## VGe2 [P6222]
r²SCAN results
fractional change in magnetic moment per fractional change in volume: 3.67
bulk modulus B: 143 GPa

## Os2NdSi2 [I4/mmm, tetragonal]
r²SCAN results
volume per atom: 17 Å3/atom

## V2O2IBr [Pmm2]
HSE results
theoretical bandgap: 1.6 eV

## Bi4Po2O9Br2 [P4mm, tetragonal]
r²SCAN+rVV10 results
volume per atom: 17 Å3/atom